DFT results

| formula | case | theory | remark | result |
|---|---|---|---|---|
| wurtzite GaN | O(N)-V(N) pair, ground-state configuration in each charge state | DD-r2SCAN | not checked against measurements | relaxation volume for q = +1, E_F at the VBM -1.2 Å3; charge-state +1 relaxation volume, Fermi level pinned to the conduction band edge 4.9 Å3; biaxial strain coefficient of the formation energy ((001) plane, tensile strain positive) in charge state +1, Fermi energy at the valence-band maximum 15 meV/%; strain sensitivity of the defect formation energy under [100] uniaxial tensile stress, signed minimum over orientations (q = +1, Fermi level at VBM) -13 meV/%; maximum strain derivative of the defect formation energy over orientations, uniaxial tension along [100], charge state +1, Fermi level at the VBM 42 meV/% |
| Ti(HCl)(NH2)Cp adsorbed on N/Ti-terminated TiN(100) | - | rev-vdW-DF2 | some starts fell apart, so it may be short-lived | net QTAIM charge on the adsorbate -0.10 e; adsorption-induced work function change at a coverage of one adsorbate per 1.07 nm² -0.14 eV; highest-frequency harmonic mode of the adsorbate 3433 cm^-1 |
| amorphous InGaZnO4 | Zn atom (bonded to 5 O; 3.16 Å from the defect) at interstitial H (charge -1; as H on metal; nearest metals Ga at 1.6 Å, Zn at 1.8 Å, Zn at 2.9 Å, Zn at 3.2 Å and Zn at 3.3 Å) | r2SCAN | such values missed their lab check; a learned potential made the glass; the structure isn't a minimum in HSE06; usually not the lowest form at this charge | C_Q(⁶⁷Zn) -18.4 MHz; EFG asymmetry parameter η 0.25 |
| gas-phase dissociative electron attachment e⁻ + Co(MeCp)H → CoH + MeCp⁻ | - | ωB97M-V//ωB97X-D3(BJ) | not checked against measurements | 0 K thermochemical limit for the reaction 1.51 eV |
| model native oxide of Cu: Cu2O(100), bridging OH coverage 5.6 per nm² | full inhibitor layer of ethanol (bound by EtOH + OH* → C2H5O* + H2O), 1.43 nm² supercell, coverage of 5.6 molecules/nm² | r2SCAN+rVV10 | - | energy of the highest occupied electronic state of the slab with respect to the vacuum level -3.66 eV; vacuum-referenced conduction band minimum (CBM) of the slab -2.52 eV |
| a-SiO2 with 4.1 OH/nm² | reaction O-H* + O-Zr(NMe2)3* → (O)2Zr(NMe2)2* + HNMe2 (later ligand exchange; following O-H* + Zr(NMe2)4 → O-Zr(NMe2)3* + HNMe2; the grafted Zr is bonded to one O of the surface), surface cell area 1.45 nm² | HSE06-D3(BJ)//r2SCAN+rVV10 | r2SCAN+rVV10 missed its lab check on barriers; may be largely strain; one patch of a glass that a learned potential made; other bonds change too | barrier for the back reaction of the adsorbed products 1.82 eV; overall activation energy, largest rise from any state to a later one, with desorption included 0.78 eV |
| SiCl3F* dissociation to SiCl3* + F* on the CoSi(100) surface exposing both Co and Si | - | rev-vdW-DF2 | not checked against measurements | reaction energy for separately adsorbed reactants and products -0.75 eV |
| perovskite GdScO3 | (001) film at +2% biaxial strain, space group P21/m, pseudocubic axes a ≤ b | PBEsol | the same calculation in r2SCAN+rVV10 missed its lab check; r2SCAN+rVV10 missed a lab check of how strain shifts anatase's soft mode | soft-mode frequency (E ∥ a) 93 cm^-1; soft-mode frequency along the b axis 120 cm^-1; polar soft-mode frequency ω_SM along c 166 cm^-1; fractional soft-mode contribution to ε_ion along a 0.10; proportion of the ionic dielectric response along b arising from the soft phonon 0.50; relative contribution of the soft mode to the lattice dielectric constant along c 0.18 |